Simulation summary

Compound	Symmetry	Case	Functional	Remark	Result
B-niobium(V) oxide	-	point defect Fᵢ	r²SCAN	the spin is unsure; a lower state may be missing	number of unpaired electrons (q = -1) 0.0
BiSbTe3	P2/m	interstitial W, an ordered alloy	r2SCAN+rVV10	the spin is unsure; a lower state may be missing	number of unpaired electrons (q = +3) 3; number of unpaired electrons (q = +2) 2; number of unpaired electrons (q = 0) 0.0; local magnetic moment on the W atom in charge state +3, within its PAW sphere 2.08 μB; local magnetic moment on the W atom in charge state +2, within its PAW sphere 1.50 μB
ferroelectric lithium tantalate	-	point defect Sn_{Ta}	r²SCAN	-	number of unpaired electrons (q = +1) 0.0
Al1 In1 P2	P4̄m2	point defect F_{P}	r²SCAN	-	number of unpaired electrons (q = +2) 0.0; number of unpaired electrons (q = 0) 0.0; number of unpaired electrons (q = -1) 1; number of unpaired electrons (q = -2) 0.0; local magnetic moment on the F atom in charge state -1, within its PAW sphere 0.02 μB